{"compound": "GeSc2Se", "space_group": "Pmmm", "method": "GGA-PBEsol", "mean atomic volume [A^3/atom]": 20}
{"compound": "Bi2K2Rb2Sn", "space_group": "R-3m", "method": "MACE-MPA-0 (machine-learned potential)", "Hill shear modulus [GPa]": 4.66, "E_VRH [GPa]": 12.26, "elastic tensor component C11 [GPa]": 17.99, "elastic tensor component C12 [GPa]": 8.73, "elastic tensor component C13 [GPa]": 5.59, "elastic tensor component C33 [GPa]": 24.11}
{"compound": "Sr2MgI6", "space_group": "C2/m", "method": "PET-MAD-S 1.6+D3(BJ) (machine-learned potential)", "lowest optical phonon frequency at Γ (imaginary shown as negative) [cm^-1]": 23.09}
{"compound": "K3Na3NiO6Zn2", "space_group": "P31m", "method": "r2SCAN meta-GGA", "near-EF spin polarization [%]": -13.68, "largest atomic spin magnetic moment [Bohr magnetons]": 1.788}
{"compound": "MnO4TiV", "space_group": "Cm", "method": "HSE06 hybrid DFT", "remark": "not the ground state", "largest atomic spin magnetic moment [Bohr magnetons]": 4.514}
{"compound": "C10H8Br2F2Sb2Pt", "space_group": "P-1", "method": "HSE06+D3", "mean atomic volume [A^3/atom]": 14}
{"compound": "AlN3ScY", "space_group": "Imm2", "method": "DFT-LDA", "remark": "doubtful: it includes the strain energy of another functional's geometry", "enthalpy of formation [eV/atom]": -1.8}
{"compound": "Fe4Ni3", "space_group": "I4/mmm", "system": "uniaxial strain ε = -3.6% along [001]", "method": "r2SCAN meta-GGA", "calculated band gap [eV]": 0.0}